ScPt2Au (space group I-4m2); r2SCAN; absolute value of the nuclear quadrupole coupling constant of gold 188 MHz; max. NQR freq. (Au) 93.8 MHz
orthorhombic AuSiTe (space group Pnma); r2SCAN+rVV10; EFG Vzz (Au) 31.8 ×10²¹ V/m²; η of the EFG at Au 0.96; absolute value of the nuclear quadrupole coupling constant of gold 421 MHz; max. NQR freq. (Au) 241 MHz